First-principles data

r2SCAN run on orthorhombic CuGaSeTe (I212121) finished: d_max from Ga to its first coordination shell = 2.611 Å
r2SCAN run on Ti3Sn (P4/mmm) finished: near-Fermi-level density of states (DOS, window half-width ≈ 0.2 eV) = 1.221 states/eV per atom, avg. Fermi velocity vF = 1.959 10⁵ m/s, unscreened plasma energy averaged over polarisation directions = 2.876 eV, free-carrier plasma energy in the ab plane = 2.872 eV, c-axis Drude plasma frequency = 2.883 eV, direction-averaged ρλ = 16.66 10⁻¹⁶ Ω m²
PBEsol run on monoclinic LaYNi2 (Pm) finished: cell volume per atom = 20 Å³ per atom
PBEsol run on tetragonal Ca2CuN2 (I4/mmm) finished: resistivity–mean free path product in the basal plane = 17.17 10⁻¹⁶ Ω m², ρλ along the c-axis = 18.38 10⁻¹⁶ Ω m², Poisson's ratio (Hill) = 0.275, polycrystalline P-wave velocity = 6.415 km s⁻¹, transverse sound velocity vt of the polycrystalline aggregate = 3.574 km s⁻¹, Debye temperature from elastic constants = 480.7 K
SOGGA11 run on orthorhombic Mg3SSe2 (Immm) finished: cell volume per atom = 19 Å³ per atom
r2SCAN run on trigonal In3Ga3P4Sb2 (P3m1), [11-20], [1-100] shear strain component = +3% (remark: without LO-TO splitting) finished: highest optical phonon frequency at Γ = 361 cm^-1
PBEsol+SOC run on Eu2O2Se (P-3m1), -1% uniaxial strain along [11-20] finished: net spin moment = 2.4 Bohr magnetons per atom
r2SCAN run on orthorhombic NbCuNi6 (Cmmm), -3% (001) biaxial strain finished: lowest optical phonon frequency at Γ (imaginary shown as negative) = 107.4 cm^-1